Crystal  Symmetry  Case  Method  Remark  Computed largest spacing between adjacent energy levels near the Fermi level [eV]  Computed energy of the lowest unoccupied state relative to the highest occupied state [eV]
Be2SnSiP4  I-4  Au substituting for Be (site 1 of 2), 1 in 10  TM  doubtful: the moment doesn't fit the electron count, so bands are partly filled on this k-mesh  0.656  0.000